Calculations on triclinic Rb2AgPS4 [P-1] with r2SCAN yield an enthalpy of formation of -0.9 eV per atom.
Calculations on tetragonal Mg2Cd3S2Te3 [I-4m2] with HSE06 yield a calculated band gap Eg of 2.1 eV.
With LDA, we obtain for a nanosheet of monoclinic Sn2O3 (tin sesquioxide) [C2/m] (1 layer) an energy of cleavage of 0.6 J/m2.
Calculations on the Vac_{Zn}× defect in tetragonal La-Pd-Zn compound La2Pd5Zn2 [P4/mmm] (36-atom cell, from the pure elements) with r²SCAN+SOC (remark: doubtful: it includes the strain energy of another functional's geometry) yield a formation energy of 1.2 eV.
Calculations on cubic iridium aluminum boride (Ir6Al2B) [Fm-3m] with HSE06 yield a DOS within ~0.2 eV of EF of 0.344 states/eV per atom.
With PBEsol, we obtain for the Pb_{Au} defect in tetragonal copper gold oxide (CuAuO2) [I4_122] (1 in 8) a DOS within ~0.4 eV of EF of 0.443 states/eV per atom.
With TPSSh, we obtain for triclinic Ge3PO4F3 [P1] a calculated largest spacing between adjacent energy levels near the Fermi level of 5.171 eV and a calculated occupied-unoccupied gap of 5.171 eV.
Calculations on the Cu_{i}× defect in triclinic ordered Sc0.5In0.5N [P1] (24-atom cell, from the pure elements) with HSE06 (remark: doubtful: it includes the strain energy of another functional's geometry) yield a formation energy of 3.3 eV.
Calculations on Ru substituting for Ti in B11 TiAu [P4/nmm] (1 in 16) with r²SCAN+SOC (remark: doubtful: it includes the strain energy of another functional's geometry) yield a substitutional energy of 1.1 eV.
With HSE06, we obtain for a hexagonal Ca-Y-Pt-In compound CaYPt4In2(11-20) slab [P-6m2] (4.5 Å film) a calculated band gap Eg of 0.0 eV.
With MACE-MPA-0 (machine-learned potential), we obtain for ScAlGa2Nb4O16 [P1] a compression modulus of 174 GPa.
Calculations on a neutral Ca vacancy in CaRuIrSi2 [I-4m2] (25-atom cell) with HSE06 yield a DOS within ~0.4 eV of EF of 0.315 states/eV per atom.
Calculations on the In_{Zn} defect in tetragonal La-Au-Zn compound LaAu2Zn2 [I4/mmm] (1 in 10) with r²SCAN+SOC yield a DOS within ~0.4 eV of EF of 0.528 states/eV per atom.
Calculations on the Au_{Cu} defect (11-fold site) in triclinic barium copper phosphide (BaCu8P4) [P-1] (1 in 16) with r²SCAN+SOC yield a DOS within ~0.4 eV of EF of 0.312 states/eV per atom.
Calculations on hexagonal zirconium palladium antimonide (ZrPd2Sb) [P6_3/mmc] with r2SCAN yield a cell volume per atom of 19 A^3/atom.
Calculations on orthorhombic Sr-Cu-In-Sn compound Sr2Cu3InSn4 [C222] with r2SCAN yield an a-axis lattice constant of 6.353 angstrom, a b-axis length of 6.357 angstrom and a cell parameter along the c axis of 11.64 angstrom.